compound & symmetry & system & method & remark & total spin magnetic moment of the cell [μB] & maximum atom-resolved spin moment [μB] \\
\hline
GeSi$_2$ & P6$_3$/mmc, #194 & neutral Ge vacancy, 36-site supercell & GAM & doubtful: the moment doesn't fit the electron count, so bands are partly filled on this k-mesh & 0.720 & 0.162 \\
Co$_2$Ge$_3$O$_8$ & C2/m, #12 & substitutional Sn impurity at the Ge site (site 2 of 2), 1 in every 6 substituted & optPBE-vdW & - & 12 & 2.579 \\